crystal; case; functional; remark; C_Q(⁶⁷Zn) [MHz]
InGaZnO4 in the amorphous state; "Zn atom (bonded to 4 O; 2.94 Å from the defect) at an O vacancy holding one H (charge +1; as H on metal; the missing O was bonded to 1 In, 1 Ga and 1 Zn; nearest metals Ga at 2.0 Å, Zn at 2.0 Å, In at 2.5 Å, Zn at 3.2 Å and In at 3.4 Å)"; LAK on r²SCAN geometries; "such values missed their lab check; a learned potential made the glass; the sign means little, as η is near 1"; -20.2